rhombohedral MgTiO3(10-14)/tetragonal CuGaS2(110) heterostructure / r2SCAN+rVV10 with HSE06 band edges / valence band offset ΔE_v (positive if lower in CuGaS2): -3.17 eV / conduction band offset ΔE_c (positive if lower in CuGaS2): -0.0848 eV
R-3c Ga2O3(10-11) on I41/a ZrGeO4(001) / r2SCAN+rVV10 with HSE06 band edges / valence band offset ΔE_v (positive if lower in ZrGeO4): 0.306 eV / conduction band offset ΔE_c (positive if lower in ZrGeO4): -0.881 eV
rhombohedral Er2CuAl3 (No. 166) / r²SCAN (remark: 4f moments left out) / net spin moment: 0.00 μB per atom
monoclinic Ti3SnO8 (No. 3) / r²SCAN / ρ: 5.07 g cm⁻³ / energy above the convex hull of competing phases: 23 meV per atom / cohesive energy: 6.28 eV atom⁻¹
trigonal Ho2O2Se(0001)/cubic KBr(100) heterostructure / r2SCAN+rVV10 with HSE06 band edges (remark: 4f levels left out) / valence band offset ΔE_v (positive if lower in KBr): 2.38 eV / conduction band offset ΔE_c (positive if lower in KBr): -0.172 eV
film of hexagonal MoTe2(0001) on rhombohedral RbLuS2(10-11), fit 2 / r2SCAN+rVV10 / interface separation energy: 0.213 J/m2 / shortest interatomic distance across the interface: 3.47 Å / interfacial dipole: 0.867 eV
Im-3m Li(100) on Pnma Ir2Si(100) / r2SCAN+rVV10 / interface separation energy: 3.34 J/m2 / shortest interatomic distance across the interface: 2.47 Å / work function of Li minus that of Ir2Si: -1.82 eV
film of tetragonal CuGaS2(110) on cubic NbRuSb(110) / r2SCAN+rVV10 / interface separation energy: 1.55 J/m2 / shortest interatomic distance across the interface: 2.44 Å / interfacial dipole: 0.763 eV
film of rutile IrO2(100) on monoclinic Ga2Se3(010) / r2SCAN+rVV10 / shortest interatomic distance across the interface: 1.84 Å / interfacial dipole: 1.03 eV
film of monoclinic ZnWO4(010) on rhombohedral AlF3(01-12) / r2SCAN+rVV10 / interface separation energy: 0.999 J/m2 / shortest interatomic distance across the interface: 1.88 Å / interfacial dipole: -2.99 eV
tetragonal CdAs2(100)/trigonal PtS2(0001) heterostructure / r2SCAN+rVV10 with HSE06 band edges / valence band offset ΔE_v (positive if lower in PtS2): 0.769 eV / conduction band offset ΔE_c (positive if lower in PtS2): 0.478 eV
B2 TbMg(100)/orthorhombic CsPbBr3(010) interface / r2SCAN+rVV10 with HSE06 band edges (remark: this method failed a lab check: a barrier's change between two metals on one substrate; 4f levels left out) / p-type barrier height: 0.800 eV